Computed values

According to DFT-r2SCAN, CaRh6As4 (space group P-6m2) has a mass per unit volume of 9.32 g/cm^3, an energy relative to competing phases of 0 meV atom⁻¹, a cohesion energy of 4.90 eV/atom and a Fermi-level density of states of 0.47 per eV per atom.

According to DFT-r2SCAN, ThPtGe (space group Amm2) has a mass per unit volume of 12.53 g/cm^3, a cohesion energy of 6.34 eV/atom and a Fermi-level density of states of 0.52 per eV per atom.

At the r2SCAN+rVV10 level, KH3PO4F (space group P3) shows a mass per unit volume of 2.38 g/cm^3, an energy relative to competing phases of 37 meV atom⁻¹ and a cohesion energy of 4.30 eV/atom.

According to DFT-r2SCAN, Nb2RuB6 (space group P6/mmm) has a mass per unit volume of 7.21 g/cm^3, a cohesion energy of 6.74 eV/atom and a Fermi-level density of states of 0.357 per eV per atom.